Calculated properties

PET-OMat-S (machine-learned potential) predicts that La2Co2AlAs (space group P4mm, No. 99) (biaxial ε∥ = +0.5%, (001) plane) has an average volume per atom of 21.3 Å3/atom. PET-MAD-S 1.6+D3(BJ) (machine-learned potential) predicts that In4TeSe2S (space group P3m1, No. 156) has a GH of 15.38 GPa, a Young's modulus (Voigt–Reuss–Hill average) of 39.19 GPa, an elastic constant C11 of 66.04 GPa, an elastic constant C12 of 23.04 GPa, an elastic constant C13 of 13.99 GPa and an elastic constant C33 of 38.16 GPa. BLYP gives a two-dimensional (2D) nanosheet of BiSbS3 (+2.4% equibiaxial in-plane strain) a valence band maximum below the vacuum level of 6.02 eV. PBE predicts that RuCuAl12 (space group Amm2) has an average volume per atom of 16.0 Å3/atom. PBEsol gives HfZrTi2O8 (space group Cm, No. 8) (-3% axial strain along [010] at fixed cross-section) (remark: without LO-TO splitting) an ω_max(Γ) of 868 cm⁻¹. HSE06 gives a two-dimensional (2D) nanosheet of PbSe (lead monoselenide) a calculated Eg of 1.82 eV. PBE+U gives Pb3Mn2O6 (space group R-3c, No. 167) a maximum local spin moment of 4.550 μB. PBEsol predicts that cubic perovskite barium ruthenium trioxide has a density of electronic states g(E) within roughly 0.2 eV on either side of the Fermi level of 0.677 states/eV per atom, a spin polarisation in the vicinity of the Fermi level of 3.70 % and a maximum local spin moment of 0.648 μB. PET-OMat-S (machine-learned potential) predicts that CoPt3Ni2Cu6 (space group Pmm2, No. 25) has an average volume per atom of 12.6 Å3/atom. PBEsol gives Heusler Co2MnGa (+4.5% [110] uniaxial strain) a mass density of 8.825 g/cc, an average nearest-neighbor distance ⟨dNN⟩ of 2.425 Å, a smallest first-neighbour distance of cobalt of 2.424 Å, a distance from Co to its farthest first-shell neighbor of 2.492 Å and a mean strain normal to the load axis of -1.131 %. PBEsol gives a two-dimensional (2D) nanosheet of Re3S4Se2 (remark: doubtful) a work function φ of 4.13 eV. PET-OMat-S (machine-learned potential) predicts that Ru3PtNiSi5 (space group P4mm, No. 99) has an enthalpy of formation of -0.45 eV per atom. WC predicts that C15 LaNi2 (biaxial ε∥ = -4.5%, (001) plane) has a calculated Eg of 0.00 eV. Experiment gives unstrained LaNi2 (phase not stated) a band gap of 0 eV (a metal, no gap). r2SCAN gives B-ditantalum pentoxide (space group C2/c, No. 15) (biaxial ε∥ = -1.2%, (001) plane) a calculated Eg of 3.67 eV. Measurements on unstrained Ta2O5 (phase not stated) find a band gap of 3.9 eV. PET-OMAD-S (machine-learned potential) gives In5N2As3 (space group R3m, No. 160) (-0.8% [0001] uniaxial strain) an average volume per atom of 22.7 Å3/atom. PBEsol gives Mg2MoC2F (space group P-6m2, No. 187) (using the Mg2MoN2F cell parameters) an average nearest-neighbor distance ⟨dNN⟩ of 2.007 Å and a mean distance between the carbon site and the 6 closest atoms of 2.134 Å. MACE-MPA-0 (machine-learned potential) predicts that Ba2LaCu2TlO7 (space group Pmm2) (+1% uniaxial strain along [001]) has an E(ε) − E(0) of 0.569 meV/atom and a uniaxial stress σ (positive in tension) of 1.186 GPa. PBEsol gives LaTa3O9 (space group C2/m, No. 12) (-0.8% [001] uniaxial strain) a lattice parameter a of 16.62 Å, a b of 5.552 Å, a cell length c of 9.595 Å, a mass density of 7.526 g/cc, an average nearest-neighbor distance ⟨dNN⟩ of 2.001 Å and a smallest first-neighbour distance of lanthanum of 2.605 Å. PBEsol0 gives rutile zinc(II) fluoride (space group P42/mnm, No. 136) ([001]–[100] shear strain: +2.25%) a calculated Eg (direct) of 6.694 eV. Experimentally, unstrained ZnF2 (P42/mnm) has a band gap of 7.0 eV. Stillinger-Weber (force field) gives a sheet of WTe2 (-1.6% uniaxial strain in its plane, at right angles to a shortest lattice vector) an E(ε) − E(0) of 2.500 meV/atom and a 2D uniaxial stress σ (positive in tension) of -1.362 N/m. rSCAN predicts that Sc2AlGaO6 (space group Cm, No. 8) ((010) plane strained biaxially by +2.4%, remaining dimensions unchanged) (remark: doubtful) has a hole effective mass (harmonic mean over directions) of 3.151 m_0. r2SCAN predicts that KLaMn2O6 (space group P4/mmm) (spins ferromagnetic) has a maximum local spin moment of 2.750 μB. PBE gives Li9Ge4 (space group P63/mmc, No. 194) (remark: without LO-TO splitting) an ω_max(Γ) of 420 cm⁻¹. PET-MAD-S 1.6+D3(BJ) (machine-learned potential) predicts that SiGeO4 (space group Cmmm) (-2.25% biaxial strain in the (001) plane, other dimensions held) has an E(ε) − E(0) of 16.77 meV/atom and an average in-plane normal stress (+ tensile, − compressive) of -15.06 GPa.